Computed values

Q: What does PBEsol on r2SCAN geometries give for one impact of a neutral 25 eV Ar atom on β-Si3N4(0001) (clean, reconstructed surface) (θin = 0°, aimed 0.1 Å from the topmost atom, here N, along a line 0.10 Å from N in the top level and 1.47 Å from Si 0.6 Å below the top level, surface at 0 K, at peak projectile force) (remark: not checked against measurements; one trajectory, not a mean)?
A: The potential energy referenced to the undisturbed surface and a distant projectile is 9.12 eV.